Computed values

Calculations on tetragonal Ni3Pd3PtFe in P-4m2, no. 115 with LDA yield a mean density of states in a window of roughly ±0.2 eV centred on EF of 1.320 states/eV per atom, a spin polarisation of the electronic states near the Fermi level of -66.30 % and a maximum spin magnetic moment on a single atom of 3.174 Bohr magnetons. With PBEsol, we obtain for tetragonal FeCoBaAs2 in I-4m2, no. 119 a mean density of states in a window of roughly ±0.2 eV centred on EF of 0.561 states/eV per atom. Calculations on A15 PtCr3 (started as Pm-3n) with rVV10 yield a mean density of states in a window of roughly ±0.2 eV centred on EF of 1.603 states/eV per atom and an energy difference ΔE with respect to the P63/mmc phase of 8.11 meV/atom. Calculations on WC-type CrC in P-6m2 (-1% biaxial strain in the (0001) plane) with rSCAN yield a mean density of states in a window of roughly ±0.2 eV centred on EF of 0.289 states/eV per atom, a Fermi velocity averaged over the Fermi surface of 3.897 10⁵ m/s, a strain energy per atom of 3.934 meV/atom and an average in-plane normal stress (+ tensile, − compressive) of -7.428 GPa.